First-principles data

* TiO2:Al (rutile, 2 Al_Ti + 1 V_O in 16 f.u.), coherent (101) epitaxy on MoO2, most stable of the configurations tested, P1, ideal rutile setting, single-domain state at 0 K, strain held fixed: r²SCAN+rVV10 with PBEsol's Born charges and ε∞ (remark: this method missed its lab check; the rutile cell can't hold a distortion that may lower it; for one orientation of the dopants; seems to include a switch that may be irreversible; the cell is polar, so this may be a frozen ferroelectric's response; r2SCAN+rVV10 missed a lab check of how strain shifts anatase's soft mode; undoped rutile TiO2 comes out much too soft) out-of-plane ΔP at 1 MV/cm (softer polarity) 18.29 μC cm⁻², out-of-plane energy storage density at 1 MV/cm (softer polarity) 7.10 J/cm³
* rocksalt MgO with 1 Mg replaced by Be in a supercell of 16 formula units, (001) film clamped to the lattice of NbN, space group Cm, pseudocubic axes a ≤ b, single domain at 0 K and fixed strain: LDA (remark: not checked against measurements; r2SCAN+rVV10 missed a lab check of how strain shifts anatase's soft mode; r2SCAN+rVV10 misses the rise in permittivity seen in real (Be,Mg)O films) out-of-plane ΔP at 1 MV/cm (softer polarity) 0.61 μC cm⁻², out-of-plane energy storage density at 1 MV/cm (softer polarity) 0.31 J/cm³
* TiO2:Al (rutile, 2 Al_Ti + 1 V_O in 16 f.u.), lowest-energy configuration found, (101) film under -1% biaxial strain, space group P1, ideal rutile axes, single domain, 0 K, constant strain: LDA (remark: the same calculation in r2SCAN+rVV10 missed its lab check; the rutile cell can't hold a distortion that may lower it; for one orientation of the dopants; the cell is polar, so this may be a frozen ferroelectric's response; r2SCAN+rVV10 missed a lab check of how strain shifts anatase's soft mode; undoped rutile TiO2 comes out much too soft) out-of-plane ΔP at 1 MV/cm (softer polarity) 14.75 μC cm⁻², out-of-plane energy storage density at 1 MV/cm (softer polarity) 6.32 J/cm³
* rutile-type TiO2, (101) film at +2% biaxial strain, space group P1, the ideal rutile cell's axes, single domain at 0 K and fixed strain: LDA (remark: the same calculation in r2SCAN+rVV10 missed its lab check; its symmetry isn't settled; r2SCAN+rVV10 missed a lab check of how strain shifts anatase's soft mode; undoped rutile TiO2 comes out much too soft) out-of-plane ΔP at 1 MV/cm (softer polarity) 28.38 μC cm⁻², out-of-plane energy storage density at 1 MV/cm (softer polarity) 10.12 J/cm³
* perovskite CaZrO3, (001) film at +3% biaxial strain, space group Cc, pseudocubic axes a ≤ b, single domain at 0 K and fixed strain: GGA-PBEsol (remark: not checked against measurements; r2SCAN+rVV10 missed a lab check of how strain shifts anatase's soft mode) out-of-plane ΔP at 1 MV/cm (softer polarity) 1.86 μC cm⁻², out-of-plane energy storage density at 1 MV/cm (softer polarity) 0.93 J/cm³
* Ti-site-substituted SrTiO3 in the perovskite structure (1 Zr per 4 f.u.), P1 phase, (110) film epitaxially constrained to the SrRuO3 lattice, pseudocubic axes a ≤ b, single domain at constant strain and 0 K: LDA (remark: the same calculation in r2SCAN+rVV10 missed its lab check; for one orientation of the dopants; seems to include a switch that may be irreversible; the cell is polar, so this may be a frozen ferroelectric's response; r2SCAN+rVV10 missed a lab check of how strain shifts anatase's soft mode; omits the quantum motion that keeps real SrTiO3 non-polar) out-of-plane ΔP at 1 MV/cm (softer polarity) 19.10 μC cm⁻², out-of-plane energy storage density at 1 MV/cm (softer polarity) 3.81 J/cm³
* Ti-site-substituted SrTiO3 in the perovskite structure (1 Zr per 4 f.u.), P1 phase, (001) film epitaxially constrained to the SrMoO3 lattice, pseudocubic axes a ≤ b, single domain at constant strain and 0 K: LDA (remark: the same calculation in r2SCAN+rVV10 missed its lab check; for one orientation of the dopants; seems to include a switch that may be irreversible; the cell is polar, so this may be a frozen ferroelectric's response; r2SCAN+rVV10 missed a lab check of how strain shifts anatase's soft mode; omits the quantum motion that keeps real SrTiO3 non-polar) out-of-plane ΔP at 1 MV/cm (softer polarity) 30.74 μC cm⁻², out-of-plane energy storage density at 1 MV/cm (softer polarity) 4.71 J/cm³
* perovskite SrTiO3 with 1 Ba for Sr in 4 formula units, (111) film at -2% biaxial strain, space group Pm, pseudocubic axes a ≤ b ≤ c, single domain at 0 K and fixed strain: GGA-PBEsol (remark: the same calculation in r2SCAN+rVV10 missed its lab check; functionals disagree on how polar it is; for one orientation of the dopants; seems to include a switch that may be irreversible; the cell is polar, so this may be a frozen ferroelectric's response; r2SCAN+rVV10 missed a lab check of how strain shifts anatase's soft mode; omits the quantum motion that keeps real SrTiO3 non-polar) out-of-plane ΔP at 1 MV/cm (softer polarity) 46.61 μC cm⁻², out-of-plane energy storage density at 1 MV/cm (softer polarity) 5.00 J/cm³
* rutile TiO2 with 1 Al for Ti and 1 interstitial H in 8 formula units, lowest arrangement found, (001) film at 0% biaxial strain, space group P1, the ideal rutile cell's axes a ≤ b, single domain at 0 K and fixed strain: GGA-PBEsol (remark: the same calculation in r2SCAN+rVV10 missed its lab check; r2SCAN+rVV10 missed a lab check of how strain shifts anatase's soft mode; undoped rutile TiO2 comes out much too soft) out-of-plane ΔP at 1 MV/cm (softer polarity) 13.56 μC cm⁻², out-of-plane energy storage density at 1 MV/cm (softer polarity) 6.25 J/cm³
* Sr-site-substituted SrTiO3 in the perovskite structure (4 Ca per 8 f.u.), one quasi-random cell, (001) film at -2% biaxial strain, space group P42mc, pseudocubic axes a ≤ b, single domain at 0 K and fixed strain: r²SCAN+rVV10 with PBEsol's Born charges and ε∞ (remark: this method missed its lab check; the perovskite cell's tilts and polarity may come from its cation order; for one orientation of the dopants; the cell is polar, so this may be a frozen ferroelectric's response; r2SCAN+rVV10 missed a lab check of how strain shifts anatase's soft mode; omits the quantum motion that keeps real SrTiO3 non-polar) out-of-plane ΔP at 1 MV/cm (softer polarity) 3.31 μC cm⁻², out-of-plane energy storage density at 1 MV/cm (softer polarity) 1.69 J/cm³
* Ti-site-substituted SrTiO3 in the perovskite structure (1 Zr per 4 f.u.), epitaxial (001) film, 0% misfit strain, single-domain P1 phase, pseudocubic frame with a ≤ b, at 0 K and constant strain: r²SCAN+rVV10 with PBEsol's Born charges and ε∞ (remark: this method missed its lab check; for one orientation of the dopants; the cell is polar, so this may be a frozen ferroelectric's response; r2SCAN+rVV10 missed a lab check of how strain shifts anatase's soft mode; omits the quantum motion that keeps real SrTiO3 non-polar) out-of-plane ΔP at 1 MV/cm (softer polarity) 4.90 μC cm⁻², out-of-plane energy storage density at 1 MV/cm (softer polarity) 2.59 J/cm³
* TiO2:Al (rutile, 2 Al_Ti + 1 V_O in 8 f.u.), lowest arrangement found, (101) film strained 50% of the way to the lattice of RuO2, space group P1, the ideal rutile cell's axes, single domain at 0 K and fixed strain: GGA-PBEsol (remark: the same calculation in r2SCAN+rVV10 missed its lab check; r2SCAN+rVV10 missed a lab check of how strain shifts anatase's soft mode; undoped rutile TiO2 comes out much too soft) out-of-plane ΔP at 1 MV/cm (softer polarity) 5.97 μC cm⁻², out-of-plane energy storage density at 1 MV/cm (softer polarity) 2.98 J/cm³
* TiO2:Al (rutile, 2 Al_Ti + 1 V_O in 8 f.u.), single-domain epitaxial (110) film at 0 K, biaxial strain of 0%, fixed cell, most stable of the arrangements tested, Cm phase, ideal rutile frame with a ≤ b: LDA (remark: the same calculation in r2SCAN+rVV10 missed its lab check; r2SCAN+rVV10 missed a lab check of how strain shifts anatase's soft mode; undoped rutile TiO2 comes out much too soft) out-of-plane ΔP at 1 MV/cm (softer polarity) 3.39 μC cm⁻², out-of-plane energy storage density at 1 MV/cm (softer polarity) 1.78 J/cm³
* perovskite-type SrTiO3, film with -3% equibiaxial strain in the (001) plane, I4cm symmetry, axes apc ≤ bpc, monodomain, cell fully clamped, 0 K: r²SCAN+rVV10 with PBEsol's Born charges and ε∞ (remark: this method missed its lab check; the cell is polar, so this may be a frozen ferroelectric's response; r2SCAN+rVV10 missed a lab check of how strain shifts anatase's soft mode; omits the quantum motion that keeps real SrTiO3 non-polar) out-of-plane ΔP at 1 MV/cm (softer polarity) 3.46 μC cm⁻², out-of-plane energy storage density at 1 MV/cm (softer polarity) 1.77 J/cm³
* Sr-site-substituted SrTiO3 in the perovskite structure (3 Ba per 4 f.u.), lowest arrangement found, (111) film at 0% biaxial strain, space group Pm, pseudocubic axes a ≤ b ≤ c, single domain at 0 K and fixed strain: LDA (remark: the same calculation in r2SCAN+rVV10 missed its lab check; for one orientation of the dopants; seems to include a switch that may be irreversible; the cell is polar, so this may be a frozen ferroelectric's response; r2SCAN+rVV10 missed a lab check of how strain shifts anatase's soft mode; omits the quantum motion that keeps real SrTiO3 non-polar) out-of-plane ΔP at 1 MV/cm (softer polarity) 42.42 μC cm⁻², out-of-plane energy storage density at 1 MV/cm (softer polarity) 4.36 J/cm³
* perovskite-type KTaO3, film with -2% equibiaxial strain in the (001) plane, P4mm symmetry, axes apc ≤ bpc, monodomain, cell fully clamped, 0 K: LDA (remark: the same calculation in r2SCAN+rVV10 missed its lab check; the cell is polar, so this may be a frozen ferroelectric's response; r2SCAN+rVV10 missed a lab check of how strain shifts anatase's soft mode; the soft mode is very sensitive to the pseudopotentials) out-of-plane ΔP at 1 MV/cm (softer polarity) 3.66 μC cm⁻², out-of-plane energy storage density at 1 MV/cm (softer polarity) 1.93 J/cm³